SnO2 (tetragonal, P42/mnm) with 3.12% W occupancy of the Sn site (8.6×10²⁰ cm⁻³), regularly spaced neutral dopants, constrained to the pristine r2SCAN cell, no SO coupling by TASK on r²SCAN geometries (remark: not checked against measurements; one dopant per cell can't show mixed charge states; dopant states pin the Fermi level, so the carrier count is an estimate) => number of conduction electrons per impurity atom 0.61
clean Ru(0001) surface, reaction Hf(NMe2)4 → Hf(NMe2)3* + NMe2* (Hf(NMe2)4 = tetrakis(dimethylamido)hafnium) at a full inhibitor layer of benzaldehyde (bound by benzaldehyde → C7H5O* + ½ H2; 2.5 per nm²), slab cell with a surface area of 1.57 nm² by r²SCAN+rVV10 (remark: an unconfirmed saddle; the inhibitors move aside, over an unknown barrier) => Bader partial charge on the reacting Ru atom in the transition-state structure 0.21 e, Bader partial charge on the reacting Hf atom in the transition-state structure 2.46 e, Bader partial charge on the reacting N atom in the transition-state structure -1.10 e
one Ni adatom on free-standing monolayer 1H-MoS2 with three vacant S columns around one ring by r²SCAN+rVV10 (remark: not checked against measurements; assumes that the spin changes freely; leaving the opening costs more) => permeation barrier across the sheet, referenced to the landing site 0.70 eV
an isolated pair of neutral Ne and Hg atoms, lowest electronic state found, relative to the separate atoms by scalar-relativistic PBE0 (remark: not checked against measurements) => interatomic potential at 2 Å 1.968 eV, interatomic potential at 2.2 Å 0.980 eV, interatomic potential at 2.4 Å 0.491 eV, interatomic potential at 2.6 Å 0.244 eV, interatomic potential at 2.8 Å 0.117 eV, interatomic potential at 3 Å 0.053 eV
Si4O5N2/Si(001) interface, Si atom (bonded to 1 H at 1.67 Å and 4 Si at 2.35 to 2.54 Å; bonded to the added H; 8.8 Å into the Si from the interface) at interstitial H (charge -1; 7.9 Å into the Si from the interface) in a stack by PBEsol ΔSCF on HSE06 geometries (remark: atoms' shifts narrowly missed their lab check; one small model of the interface; the frozen core made Si's shifts 12% too large in test molecules) => Si 2p core-level shift relative to the mean binding energy inside defect-free Si -0.38 eV, silicon 2p chemical shift excluding final-state screening, referred to the average photoemission line inside the Si without the defect -0.38 eV, Si 2p final-state shift, referenced to the mean peak position in the interior of the pristine Si 0.00 eV
Si2Cl6 adsorbate on Si-terminated CoSi2(111) bearing 2.7 Co atoms nm⁻², lateral cell area: 1.12 nm² by r²SCAN+rVV10//rev-vdW-DF2 (remark: the same calculation in rev-vdW-DF2 missed its lab check on clean surfaces; may include the slab's own magnetism) => adsorption energy, with more negative values meaning stronger binding -0.86 eV
wurtzite AlN with Yb on 25% of the cation sites, stress-free, one quasi-random Al36Yb12N48 cell by r²SCAN+rVV10 => longitudinal acoustic velocity along c (open circuit) 7.41 km s⁻¹
isolated system of one neutral zinc atom and one neutral zirconium atom, lowest state found, head-on (180° c.m. scattering), c.m. energies by scalar-relativistic LDA (remark: not checked against measurements) => distance of closest approach at 1000 eV 0.607 angstrom, distance of closest approach at 3000 eV 0.4267 angstrom
SiHN(C(CH3)(NCH(CH3)2))(CH(CH3)2)* → iPr-amd* + SiH* on the Ni-terminated δ-Ni2Si(100) surface (axes b < a < c), iPr-amd: N,N'-diisopropylacetamidinate by RPBE//rev-vdW-DF2 (remark: not checked against measurements) => Δ_rE for separately adsorbed species 0.12 eV
IrAl (Pm-3m), randomly placed Al vacancies, 2.8 per 100 lattice sites, or 6% of the Al sites by r²SCAN on PBEsol geometries => approximate relative contribution of iridium to the PDOS at E_F 97 %, approximate relative contribution of aluminum to the PDOS at E_F 3 %
aqueous species SbF2(OH)4⁻, octahedral, S = 0 by ωB97M-V/SMD//B3LYP-D4 with no outer waters => E(HOMO) -10.961 eV, lowest unoccupied MO energy (orbital may be spatially diffuse) 0.289 eV, implicit-solvent free energy of solvation -292.1 kJ mol⁻¹, total dipole moment (COM origin) 7.47 D
gas-phase dissociative electron attachment e⁻ + ZnMe(SiH3) → Zn(SiH3)⁻ + CH3 by r²SCAN-D4//ωB97X-D3(BJ) (remark: not checked against measurements) => E_th (thermochemical, 0 K) 1.61 eV
one added water molecule (whole or as two hydroxyls) in amorphous In-Zn oxide (In:Zn = 1:2), charge 0, as two hydroxyls, with O bonded to In at 2.12 Å, In at 2.20 Å, and O bonded to Zn at 1.99 Å, In at 2.25 Å, In at 2.33 Å by DFT-r2SCAN (remark: a learned potential made the glass) => highest defect-mode frequency in the harmonic, fixed-host approximation 3384 cm⁻¹, average Bader charge of those O atoms -1.27 e
clean m-ZrO2(-111), surface Zr atom (bonded to 6 O, and to Xe of the adsorbate; 1.2 Å below the adsorbate-free surface's top heavy atom) beside reacted XeF2 (split into Xe (on Zr) and 2 × F (on Zr)), surface concentration Γ = 0.75 nm⁻² by PBEsol ΔSCF on r²SCAN+rVV10 geometries (remark: its lab check passed, but had no case like this; other products may be lower; less sure for a transition metal in a compound) => Zr 3d5/2 core-level shift with respect to the substrate line 0.08 eV
Pt (Fm-3m), free-standing 4.98 nm thick (111) film, 22 atomic layers by RPBE on rescaled PBEsol geometries (remark: not checked against measurements) => energy ΔE above the bulk crystalline phase (T = 0 K) 0.049 eV/atom, excess energy normalized by the nominal surface area at 0 K 1.26 J m⁻²
amorphous phase of InGaZnO4 (270 K/ps quench), Zn atom (bonded to 3 O; 3.05 Å from the defect) at an O vacancy holding two H (charge +2; as one H on metal and a hydroxyl; the missing O was bonded to 1 In, 1 Ga and 2 Zn; nearest metals Ga at 1.8 Å, Zn at 2.1 Å, In at 2.3 Å, Zn at 2.5 Å and Zn at 3.3 Å) by DFT-r2SCAN (remark: not checked against measurements; a learned potential made the glass; without the cell's charged background, about 0.2 eV higher per unit of positive charge; with the core hole its sign may differ) => initial-state contribution to the Zn 1s binding energy shift from the average over Zn atoms in the defect-free film 0.72 eV, initial-state Zn 1s core-level binding energy shift relative to the same atom in the defect-free structure -0.09 eV